First-principles data

1. pseudocubic cadmium indium selenide: r²SCAN+rVV10 Cd c-axis RMS displacement at 298 K 0.128 Å, √⟨u_⊥c²⟩ of Cd at 298 K 0.141 Å, In c-axis RMS displacement at 298 K 0.131 Å, √⟨u_⊥c²⟩ of In at 298 K 0.120 Å, Se c-axis RMS displacement at 298 K 0.123 Å, √⟨u_⊥c²⟩ of Se at 298 K 0.124 Å
2. Hf3AlN (Cmcm): r2SCAN rms displacement of N along the a axis at 298 K 0.062 Å, rms displacement of N along the b axis at 298 K 0.066 Å, N c-axis RMS displacement at 298 K 0.065 Å
3. Ca4SbPO (I4mm, tetragonal): r2SCAN O c-axis RMS displacement at 298 K 0.108 Å, √⟨u_⊥c²⟩ of O at 298 K 0.077 Å
4. AcBr3 (P63/m): r²SCAN+rVV10 Ac c-axis RMS displacement at 298 K 0.095 Å, √⟨u_⊥c²⟩ of Ac at 298 K 0.109 Å, Br c-axis RMS displacement at 298 K 0.115 Å, √⟨u_⊥c²⟩ of Br at 298 K 0.120 Å
5. La3Ga5HfO14 (P321): r2SCAN La c-axis RMS displacement at 298 K 0.078 Å, √⟨u_⊥c²⟩ of La at 298 K 0.081 Å, Ga c-axis RMS displacement at 298 K 0.070 Å, √⟨u_⊥c²⟩ of Ga at 298 K 0.080 Å, Hf c-axis RMS displacement at 298 K 0.063 Å, √⟨u_⊥c²⟩ of Hf at 298 K 0.074 Å
6. bridgmanite (magnesium metasilicate) (Pnma, orthorhombic): r2SCAN rms displacement of Mg along the a axis at 298 K 0.065 Å, rms displacement of Mg along the b axis at 298 K 0.078 Å, Mg c-axis RMS displacement at 298 K 0.066 Å, rms displacement of Si along the a axis at 298 K 0.049 Å, rms displacement of Si along the b axis at 298 K 0.049 Å, Si c-axis RMS displacement at 298 K 0.050 Å
7. Sm3ReO7 (Amm2, orthorhombic): r2SCAN rms displacement of O along the a axis at 298 K 0.079 Å, rms displacement of O along the b axis at 298 K 0.090 Å, O c-axis RMS displacement at 298 K 0.114 Å
8. Ba2ZnBiP (P21/m): r²SCAN+rVV10 rms displacement of Bi along the a axis at 298 K 0.121 Å, rms displacement of Bi along the b axis at 298 K 0.101 Å, Bi c-axis RMS displacement at 298 K 0.129 Å, rms displacement of P along the a axis at 298 K 0.115 Å, rms displacement of P along the b axis at 298 K 0.107 Å, P c-axis RMS displacement at 298 K 0.121 Å